Simulation summary

4H-SiC, substitutional boron impurity at the carbon site (B_C), 4H polytype, quasi-cubic (k) C site, neutral, 1 unpaired electron, 1e20 defects/cm³, 300 K, relaxation-time approximation by r2SCAN + T-matrix and Boltzmann transport (remark: this method missed its lab check; leaves out scattering by the defect's spin or reorientation; rough, as its electronic state depends on the k-points; the force constants are rough) -> frequency below which phonons contribute 50% of κ_L 3.3 THz, mean free path below which phonons carry 50% of the heat 1000 nm